DFT results

When Cu diffusion along the Σ13 (510)[001] symmetric tilt grain boundary in fcc Al is calculated with RPBE (remark: the same calculation in r2SCAN missed its lab check; may depend on the cell's width), the Em of the Cu interstitial/interstitialcy along [1-50] is 1.22 eV.